Simulation summary

(101)-oriented alpha-cristobalite SiO2 with 4.9 Q3 Si-OH surface sites per nm², band of the Si-O stretch of OH bonded to Si (mixed with the motion of the slab's own bonds; 2 modes per cell) at the reacting site after the step O-H* + BCl3 → O-BCl2* + HCl, simulation cell of 1.6 nm²
functional: rev-vdW-DF2
remark: such values missed their lab check in r2SCAN+rVV10; the product may have lower forms
ω_harm (intensity-weighted mean): 944 cm⁻¹